DFT results

Heusler Pd₂HfAl [Fm3̄m] | DFT-r2SCAN | volume per atom: 16 Å^3/atom
CePt3 [Pm-3m], (111) surface | DFT-r2SCAN | vacuum work function: 4.1 eV